Computed values

| Crystal | Case | Method | Remark | Energy change on desorption of the etch product [eV] |
|---|---|---|---|---|
| F-terminated m-HfO$_2$($\bar{1}$11) (18.3 F nm⁻²) | reaction Hf(OiPr)3* + F* → Hf vacancy + HfF(OiPr)3(g) at a top Hf atom (originally bonded to 6 F; already out on the surface, 6.3 Å from its lattice site), rebuilt surface, 1.31 nm² simulation cell | RPBE//r2SCAN+rVV10 | not checked against measurements; includes a rearrangement of the surface; the surface has many rebuilt forms, and lower ones may exist; the surface is metastable, as it has a lower form | -0.18 |
| non-crystalline HfOF$_2$ | reaction Hf(C2H5)3* + F* → Hf vacancy + HfF(C2H5)3(g) at a top Hf atom (originally bonded to 6 F), 1.39 nm² slab cell | r2SCAN+rVV10 | not checked against measurements; one site of one small amorphous model | 2.90 |
| InF$_3$ (01$\bar{1}$2) surface | reaction In(SCH3)2* + F* → In vacancy + InF(SCH3)2(g) at a top In atom (originally bonded to 6 F), 1.17 nm² slab cell | rev-vdW-DF2//r2SCAN+rVV10 | not checked against measurements | 3.89 |
| CuCl$_2$ (001) surface | reaction Cu(Me2amd)* + Cl* → Cu vacancy + CuCl(Me2amd)(g) (Me2amd = N,N'-dimethylacetamidinate) at a top Cu atom (originally bonded to 4 Cl), 1.67 nm² slab cell | r2SCAN+rVV10 | not checked against measurements; a ligand is more a radical than an anion; a lower magnetic state may exist | 2.22 |
| fluorinated rutile SnO$_2$(110) slab with 9.3 surface F per nm² | reaction Sn(PMe3)* + 4 F* → Sn vacancy + SnF4(PMe3)(g) at a top Sn atom (originally bonded to 5 O and 1 F), 1.29 nm² slab cell | ωB97M-V//r2SCAN+rVV10 | not checked against measurements; a state may be metastable; sensitive to the slab's thickness | 5.04 |
| GaF$_3$(01$\bar{1}$2) + 1 GaF$_3$ unit | reaction GaBr2* + F* → GaFBr2(g) at the added Ga atom (originally bonded to 6 F), 2.01 nm² slab cell | HSE06-D3(BJ)//r2SCAN+rVV10 | not checked against measurements; a state may be metastable | 2.27 |
| α-AlF$_3$(01$\bar{1}$2) carrying one AlF$_3$ adspecies | reaction Al(dmae)2* + F* → AlF(dmae)2(g) (dmae = 2-dimethylaminoethoxide) at the added Al atom (originally bonded to 5 F), 1.92 nm² slab cell | RPBE//r2SCAN+rVV10 | not checked against measurements | 0.24 |
| fluorinated bixbyite In2O3(111), with 3.4 F per nm² | reaction In(OiPr)3* → In vacancy + In(OiPr)3(g) at a top In atom (originally bonded to 3 O and 3 F), 1.78 nm² cell | rev-vdW-DF2//r2SCAN+rVV10 | not checked against measurements; a state may be metastable | 6.21 |
| BaF$_2$ (111) surface | reaction BaI2* → Ba vacancy + BaI2(g) at a top Ba atom (originally bonded to 7 F), 1.48 nm² slab cell | r2SCAN+rVV10 | not checked against measurements; a state may be metastable | 5.84 |
| MgF$_2$ (110) surface | reaction Mg(CF3COO)2* → Mg vacancy + Mg(CF3COO)2(g) at a top Mg atom (originally bonded to 5 F), 1.58 nm² slab cell | rev-vdW-DF2//r2SCAN+rVV10 | not checked against measurements; a state may be metastable | 4.75 |
| SnF$_4$ (001) surface | reaction Sn(NMe2)3* + F* → Sn vacancy + SnF(NMe2)3(g) at a top Sn atom (originally bonded to 6 F), 1.65 nm² slab cell | r2SCAN+rVV10 | not checked against measurements; a state may be metastable | 4.66 |
| (101) facet of anatase TiO$_2$, fluorinated with 10.3 F per nm² | reaction Ti(NMe2)4* → Ti vacancy + Ti(NMe2)4(g) at a top Ti atom (originally bonded to 4 O and 2 F), 1.16 nm² slab cell | RPBE//r2SCAN+rVV10 | not checked against measurements; a state may be metastable | -1.79 |